[r2SCAN+rVV10] GaN(10-10) slab, initially bare, with H surface coverage of 12.2 atoms per square nanometre, 0.99 nm² cell (remark: from a provisional projection): back-bond strength as mean ICOHP before modification, N–Ga bonds that stay intact at surface N bonding to 1 added H = -7.05 eV, back-bond strength as mean ICOHP after modification, intact N–Ga bonds of surface N bonded to 1 added H = -5.49 eV
[r2SCAN+rVV10] fluorine-passivated Si(100)-2×1 surface with one fluorine atom on each dimer atom, etch step (*Si)2(*SiF)SiF + CF2(g) → (*Si)(*SiF)SiF-CF2-*Si (CF2 inserting into the Si-Si back bond), 1.18 nm² cell (remark: its k-points omit Γ, so the gap may be too wide): calculated gap between the highest occupied and lowest unoccupied levels of the thin slab before reaction, including surface states = 1.43 eV, calculated thin-slab bandgap (transition state, surface states included) = 1.30 eV, calculated band gap of the thin slab with adsorbed products, including surface states = 1.57 eV
[r2SCAN with HSE06 band edges] normal spinel magnesium aluminate, substitutional Bi impurity at the Al site, with the pure elements as reservoirs (remark: not checked against measurements): E_form (EF at midgap) = 8.38 eV, lowest-formation-energy charge state at midgap = 0.00 e
[TASK on r2SCAN geometries] diamond (Fd-3m) with As_C defects at a concentration of 5.5×10²¹ cm⁻³ (site fraction 3.12%), periodic array of neutral dopants, at the undoped r2SCAN lattice, no spin-orbit coupling (remark: the same calculation in HSE06 missed its lab check): calculated Δ(EC − EV) of the pristine host with the same density n of jellium-compensated electrons = -0.037 eV, Drude effective mass of the pure host with as many conduction electrons on a homogeneous positive background = 0.435 mₑ, bare plasma frequency ωp of the dopant-free host with equally many electrons in jellium = 4.19 eV
[r2SCAN+rVV10 with HSE06 band edges] orthorhombic Sb2Se3 (space group Pnma), Sn on Se's site, on the 4c site with 3 Sb neighbours at a mean 2.87 Å (remark: a further charge may be stable; a lower state may be missing): lowest stable charge state = -2 e
[r2SCAN-D4/SMD//B3LYP-D4 with 12 explicit outer waters] conversion of [Hf(OH)6]²⁻ and C6H6O to [Hf(C6H5O)(OH)5]²⁻ and H2O in the aqueous phase, ligand, in any protonation state: phenolate (remark: not checked against measurements, and ωB97M-V/SMD's mean absolute error on binding constants is 2.5 log units; a structure keeps a stray imaginary mode): log10(Keq) at T = 25 °C = 5.1
[ωB97X-D3(BJ) (ωB97X-V for some structures)] the gas-phase insertion RuCl2(CO)3 + SiF2 → Ru(SiClF2)Cl(CO)3: relative entropy ΔS of the singlet TS in step 2 of 2 at 298 K and 1 bar (separated reactants as zero) = -185.9 J/(mol K), ΔZPVE (TS minus isolated reactants, singlet PES, step 2 of 2) = 5.8 kJ/mol
[LAK ΔSCF on r2SCAN geometries] amorphous In-Ga-Zn oxide (In:Ga:Zn = 1:1:4), random atom, defect-free (remark: not checked against measurements; a learned potential made the glass): O 1s binding energy minus its mean over O atoms in the defect-free film, highest of 48 sites = 0.85 eV, 1-sigma scatter of the oxygen 1s core-electron binding energy shift (ΔCEBE) across 48 sites = 0.34 eV, ΔBE(O 1s) vs. the defect-free film's O mean, avg. of the 3 sites bonded to 2 Ga + 1 Zn = 0.49 eV, ΔBE(O 1s) vs. the defect-free film's O mean, avg. of the 11 sites bonded to 1 Ga + 2 Zn = -0.08 eV, ΔBE(O 1s) vs. the defect-free film's O mean, avg. of the 3 sites bonded to 2 In + 2 Zn = -0.21 eV